compound & system & functional & remark & ratio of the out-of-plane polarization in the middle of the film to that of the bulk [%] \\
\hline
ferroelectric o-phase (Pca21) ZrO2 (001) layer between two grounded Mo (110) contacts & 8 cation planes thick, bcc Mo strained to fit the film, abrupt single-domain model, polarization counted from cubic fluorite, with 1 O removed for each outermost cation at its top interface, polarized toward the top interface & r²SCAN+rVV10 & not checked against measurements & 78 \\
short-circuited capacitor of tetragonal P4mm PbZr0.5Ti0.5O3(001) with TiN(001) electrodes & 17 cation planes thick, ending in PbO, ordered alloy, rock-salt TiN strained to fit the film, abrupt single-domain model & r²SCAN+rVV10 & not checked against measurements; the electrode is strained by up to 5.5%; a band edge is near the Fermi level in r2SCAN+rVV10, so carriers may spill into the film & 105 \\
ferroelectric Pca2_1 Hf0.5Zr0.5O2(001) film sandwiched between N-terminated TiN(111) electrodes under short-circuit conditions & 8 cation planes thick, ordered alloy, rock-salt TiN strained to fit the film, abrupt single-domain model, polarization counted from cubic fluorite, with 1 O removed for each outermost cation at its top interface, polarized toward the top interface & r²SCAN+rVV10 & not checked against measurements; an electrode reconstructed & 82 \\
ferroelectric t-BaTiO3(001) (P4mm) between (001)-oriented platinum plates with no voltage across them & 25 cation planes thick, ending in BaO, fcc Pt strained to fit the film, abrupt single-domain model & r²SCAN+rVV10 & not checked against measurements & 109 \\